{"compound": "Si(111):Cl (1 Cl on each outermost Si)", "system": "recoil ejection of Si from the surface, θ = 0° kick along the outward normal to Si, anchored by 4 Si-Si bonds, 2.83 Å below the highest atom, 1.15 nm² cell, 0 K", "method": "DFT-r2SCAN", "mean silicon-silicon bond length to the surface before the kick [Å]": 2.35}